DFT results

Crystal; Case; Functional; Remark; ¹¹B Fermi contact term A_iso [MHz]; Axial part b of the boron-11 hyperfine tensor (where A∥ = a + 2b) [MHz]
cubic BN; H_{i}-C_{B} associate, charge +1, spin 1/2, about C3v symmetry, nucleus: B with 4 N at 1.54 to 1.62 Å, 2.58 Å from the atom with the most spin, mean of 6 alike; HSE06; in a test radical the isotropic part was over 25% off the all-electron value; 3.50; 1.16